Calculated properties

Ge3Si3N8 (Cc, #9); DFT-PBEsol; formation energy -0.72 eV per atom
K4OI2 (100) (I4/mmm, #139), film thickness 8.0 Å; PBE+D3(BJ); ionization potential (IP) 2.56 eV
CuCrSe2 (R3m), (11-20) surface, 3.7 Å film; DFT (r2SCAN); magnetic moment per atom 0.75 μB/atom
half-Heusler NiMnSb (110) (F-43m, #216), film thickness 6.2 Å; SevenNet-l3i5 (machine-learned potential); surface energy 1.26 J m⁻²
CdZnO2 (010) (Pmc21, #26), film thickness 12.0 Å; DFT-PBEsol; average nearest-neighbour interatomic distance 2.002 Å; slab thickness between the outermost nuclei 9.883 Å; shortest interatomic distance 1.940 Å
InGaSeTe (P3m1, #156), 2D sheet, 2L; PBE+D3(BJ) (remark: doubtful); electron affinity (EA) 4.67 eV
YScN2 (C2/m, #12); DFT (r2SCAN); formation energy -2.05 eV per atom
CuPt-ordered In2AsSb, neutral In vacancy (next to 1 As and 3 Sb), 28-atom simulation cell; DFT-PBEsol; average outward relaxation of the first-neighbor shell around the defect -0.564 Å; maximum host-atom displacement 0.620 Å
C40 tantalum disilicide (0001) (P6422, #181), film thickness 8.7 Å; DFT-PBE (remark: doubtful: it includes the strain energy of another functional's geometry); surface energy 2.30 J m⁻²
CrSi2 (chromium disilicide) (P6422, #181); DFT (r2SCAN); calculated max. energy gap near E_F 0.575 eV; calculated occupied-unoccupied gap 0.575 eV; vs measured: band gap 0.35 eV (C40, thermal gap, resistivity and Hall effect)
TaPbS2 (P63/mmc), (11-20) surface, 8.4 Å film; DFT-PBE; average nearest-neighbour interatomic distance 2.547 Å; slab thickness between the outermost nuclei 6.931 Å; shortest interatomic distance 2.348 Å
WRuN (P4/nmm, #129); PET-OMat-S (machine-learned potential); formation energy -0.13 eV per atom